Na3Li3CdCl8 (R-3m); r2SCAN; average Bader volume of Na: 9.0 Å³; average Bader volume of Li: 3.8 Å³; average Bader volume of Cd: 15.5 Å³; average Bader volume of Cl: 32.3 Å³
SrIr2Al2 (P4/nmm); r2SCAN; average Bader volume of Sr: 17.1 Å³; average Bader volume of Ir: 31.9 Å³; average Bader volume of Al: 6.9 Å³
NaPb2GaI6 (R3); r2SCAN+rVV10; average Bader volume of Na: 10.1 Å³; average Bader volume of Pb: 27.1 Å³; average Bader volume of Ga: 24.2 Å³; average Bader volume of I: 52.0 Å³
CsPaSe2Cl (P2_1/m); r2SCAN+rVV10; average Bader volume of Cs: 38.0 Å³; average Bader volume of Pa: 21.4 Å³; average Bader volume of Se: 38.3 Å³; average Bader volume of Cl: 36.6 Å³
MoMnSi (P-62m); r2SCAN; average Bader volume of Mo: 15.3 Å³; average Bader volume of Mn: 10.9 Å³; average Bader volume of Si: 14.3 Å³
Sc4Pd3Ag (P4/mmm); r2SCAN; average Bader volume of Sc: 11.2 Å³; average Bader volume of Pd: 25.8 Å³; average Bader volume of Ag: 24.8 Å³
TiRhPtAl (I-4m2); r2SCAN; average Bader volume of Ti: 9.1 Å³; average Bader volume of Rh: 19.4 Å³; average Bader volume of Pt: 22.9 Å³; average Bader volume of Al: 6.4 Å³
NbB5O10 (P21/c); r2SCAN; average Bader volume of Nb: 11.7 Å³; average Bader volume of B: 1.5 Å³; average Bader volume of O: 18.0 Å³
Li2AgP4O12 (P-1); r2SCAN; average Bader volume of Li: 3.2 Å³; average Bader volume of Ag: 18.4 Å³; average Bader volume of P: 2.9 Å³; average Bader volume of O: 16.3 Å³
YRh3Sn2 (P6mm); r2SCAN; average Bader volume of Y: 17.1 Å³; average Bader volume of Rh: 20.3 Å³; average Bader volume of Sn: 19.9 Å³
CoFeRhO4 (P4_122); r2SCAN+U; average Bader volume of Co: 11.3 Å³; average Bader volume of Fe: 7.5 Å³; average Bader volume of Rh: 11.7 Å³; average Bader volume of O: 11.4 Å³
Ca2Ag2Ge (C2/c); r2SCAN; average Bader volume of Ca: 14.7 Å³; average Bader volume of Ag: 26.8 Å³; average Bader volume of Ge: 31.0 Å³
strontium molybdate (Cmcm); r2SCAN; average Bader volume of Sr: 17.0 Å³; average Bader volume of Mo: 10.9 Å³; average Bader volume of O: 17.9 Å³
V2MnPd6 (C2/m); r2SCAN; average Bader volume of V: 10.5 Å³; average Bader volume of Mn: 11.5 Å³; average Bader volume of Pd: 16.6 Å³
IrGa2Al6 (P-62m); r2SCAN; average Bader volume of Ir: 36.8 Å³; average Bader volume of Ga: 26.2 Å³; average Bader volume of Al: 9.8 Å³
C18H17NO2S (P2_1); r2SCAN+rVV10; average Bader volume of C: 10.1 Å³; average Bader volume of H: 6.4 Å³; average Bader volume of O: 14.9 Å³; average Bader volume of N: 13.5 Å³; average Bader volume of S: 26.5 Å³